Calculated properties

crystal & symmetry & case & functional & volume [Å^3/atom] \\
\hline
TaTiW$_2$ & F$\bar{4}$3m & - & DFT (r2SCAN) & 16.4 \\
AgAl$_2$B$_6$ & P6/mmm & - & DFT (r2SCAN) & 9.2 \\
AgAsF$_6$Rb$_2$ & Fm$\bar{3}$m & - & DFT-PBEsol & 17.3 \\
CaEuGe$_6$PdPt & Amm2 & - & HSEsol & 19.5 \\
Al$_3$As$_4$BGa$_2$N$_2$ & Cm & - & hybrid DFT (HSE06) & 17.3 \\
BeCdMg$_2$S$_4$ & R3m & - & DFT (r2SCAN) & 21.2 \\
AgAu$_5$ & Cmmm & +1% [010] uniaxial strain & DFT (LDA) & 16.5 \\
AlAs$_3$Ga$_2$InSb & Amm2 & - & r²SCAN-L & 25.9 \\